{"compound": "Ti2InAl", "space_group": "P4/mmm, #123", "system": "(110) surface plane, 6.1 Å thick layer", "method": "WC", "DOS near EF (about ±0.2 eV) [states/eV per atom]": 1.284}
{"compound": "IrRhAl4", "space_group": "C2/m, #12", "system": "(010) surface plane, 7.1 Å thick layer", "method": "optB88-vdW", "DOS near EF (about ±0.2 eV) [states/eV per atom]": 0.392}
{"compound": "Ba2Pt6GeAs", "space_group": "R-3m, #166", "system": "(11-20) surface plane, 10.0 Å thick layer", "method": "r²SCAN+SOC", "DOS near EF (about ±0.2 eV) [states/eV per atom]": 0.406}
{"compound": "BaZn2AlSn", "space_group": "I4mm, #107", "method": "DFT-PBEsol", "DOS near EF (about ±0.2 eV) [states/eV per atom]": 0.340, "G_Hill [GPa]": 25.39, "Young's modulus (Voigt–Reuss–Hill average) [GPa]": 65.71, "C11 [GPa]": 92.54, "C12 [GPa]": 24.40, "C13 [GPa]": 39.88}
{"compound": "TaVWSi6", "space_group": "Fmm2, #42", "system": "(010) surface plane, 11.9 Å thick layer", "method": "DFT-PBEsol", "DOS near EF (about ±0.2 eV) [states/eV per atom]": 0.534}
{"compound": "Ba2Pd6GeAs", "space_group": "R-3m", "system": "(11-20) surface, 13.3 Å film", "method": "DFT-PBEsol", "DOS near EF (about ±0.2 eV) [states/eV per atom]": 0.300}
{"compound": "Ta2NbRu2Cu", "system": "(110) film, about 8 Å thick", "method": "vdW-DF3-opt2", "DOS near EF (about ±0.2 eV) [states/eV per atom]": 0.670}
{"compound": "MgZrPdCu", "space_group": "F-43m, #216", "system": "(110) surface plane, 13.6 Å thick layer", "method": "r²SCAN+SOC", "DOS near EF (about ±0.2 eV) [states/eV per atom]": 0.716}